Calculated properties

bare Cu(111), (2,4-dimethylpentadienyl)(ethylcyclopentadienyl)ruthenium adsorbed, 0.88 nm² cell by rev-vdW-DF2//r2SCAN+rVV10 (remark: this method missed its lab check on desorption; crowded by its periodic images) => adsorption energy for molecular (undissociated) adsorption, negative if favorable -0.90 eV
non-crystalline Al2O3 with 7.2 surface OH groups per square nanometer, HfCl4 adsorbed on a full inhibitor layer of ethanol (bound by EtOH + OH* → C2H5O* + H2O; 5.4 per nm²), less one molecule per cell,, 1.11 nm² supercell by optB88-vdW//r2SCAN+rVV10 (remark: not checked against measurements; one patch of a glass that a learned potential made; the slab has a lower form) => adsorption energy for molecular (undissociated) adsorption, negative if favorable -1.55 eV
amorphous HfO2 with 6.7 OH per nm², carrying the product of MoCl5 → MoCl4* + Cl*, H2 adsorbed, 1.19 nm² cell by r2SCAN+rVV10 (remark: not checked against measurements; one patch of a glass that a learned potential made) => adsorption energy for molecular (undissociated) adsorption, negative if favorable -0.06 eV
bare (0001) face of ruthenium, Hf(NO3)4 adsorbed on a full inhibitor layer of acetylacetone (enol) (bound by Hacac → C5H7O2* + ½ H2; 2.5 per nm²), 1.57 nm² supercell by r2SCAN+rVV10 (remark: not checked against measurements; it binds more strongly between the inhibitors; the adsorbed precursor is ionized, so this holds only at about one per cell) => adsorption energy for molecular (undissociated) adsorption, negative if favorable -1.02 eV
a-Si3N4 with 4.3 NH2/nm² and 4.3 NH/nm², HfCl4 adsorbed on a full inhibitor layer of trichloro(propyl)silane (bound by Si(nPr)Cl3 + H* → SiC3H7Cl2* + HCl; 2.6 per nm²), 1.16 nm² supercell by rev-vdW-DF2//r2SCAN+rVV10 (remark: not checked against measurements; one patch of a glass that a learned potential made; the slab has a lower form) => adsorption energy for molecular (undissociated) adsorption, negative if favorable -0.55 eV
bare TiN(100) surface, (1-ethyl-1,4-cyclohexadiene)(ethylbenzene)ruthenium adsorbed on a full inhibitor layer of butylphosphonic acid (bound by BuPO3H2 → PC4H10O3* + ½ H2; 5.6 per nm²), less one molecule per cell,, 1.78 nm² supercell by optB88-vdW//r2SCAN+rVV10 (remark: not checked against measurements; its electronic state is in doubt) => adsorption energy for molecular (undissociated) adsorption, negative if favorable -0.78 eV
bare W(110), (cyclopentadienyl)tris(dimethylamido)hafnium adsorbed on a full inhibitor layer of octylphosphonic acid (bound by OctPO3H2 → PC8H18O3* + ½ H2; 5.4 per nm²), 1.48 nm² cell by r2SCAN+rVV10 (remark: not checked against measurements) => adsorption energy for molecular (undissociated) adsorption, negative if favorable -0.57 eV
non-crystalline SiO2 with 4.1 surface OH groups per square nanometer, tricarbonyl(trimethylenemethane)ruthenium adsorbed on a full inhibitor layer of pivalic acid (bound by tBuCOOH + OH* → C5H9O2* + H2O; 2.8 per nm²), less one molecule per cell,, 1.45 nm² supercell by ωB97M-V//r2SCAN+rVV10 (remark: not checked against measurements; one patch of a glass that a learned potential made; the slab has a lower form) => adsorption energy for molecular (undissociated) adsorption, negative if favorable -0.76 eV
W native oxide, modeled as a-WO3 with 4.1 OH/nm², H2O adsorbed on a full inhibitor layer of butanethiol (bound by BuSH + OH* → C4H9S* + H2O; 4.1 per nm²), 1.46 nm² supercell by HSE06-D3(BJ)//r2SCAN+rVV10 (remark: r2SCAN+rVV10 missed its lab check on layers' densities and losses; one patch of a glass that a learned potential made) => adsorption energy for molecular (undissociated) adsorption, negative if favorable -0.41 eV
amorphous TiO2 with 4.1 OH per nm², H2 adsorbed on a full inhibitor layer of butanethiol (bound by BuSH + OH* → C4H9S* + H2O; 2.7 per nm²), 1.46 nm² cell by HSE06-D3(BJ)//r2SCAN+rVV10 (remark: r2SCAN+rVV10 missed its lab check on layers' densities and losses; one patch of a glass that a learned potential made) => adsorption energy for molecular (undissociated) adsorption, negative if favorable -0.12 eV
bare (111) face of platinum, tricarbonyl(trimethylenemethane)ruthenium adsorbed on a full inhibitor layer of butanethiol (bound by BuSH → C4H9S* + ½ H2; 5.4 per nm²), less one molecule per cell,, 1.67 nm² supercell by rev-vdW-DF2//r2SCAN+rVV10 (remark: not checked against measurements) => adsorption energy for molecular (undissociated) adsorption, negative if favorable -0.52 eV
θ-TaN(0001), with a full layer of NH in the places of the next N, HfCl4 adsorbed, 0.89 nm² supercell by r2SCAN+rVV10 (remark: not checked against measurements; its electronic state is in doubt) => adsorption energy for molecular (undissociated) adsorption, negative if favorable -1.53 eV